1. AlTiRh3Ir3 (Fmmm): vdW-DF3-opt1 (remark: doubtful: it includes the strain energy of another functional's geometry) alloy formation enthalpy from the Pmmm parent compounds Ir3Rh3Al2 and Ir3Rh3Ti2 -11.42 meV per atom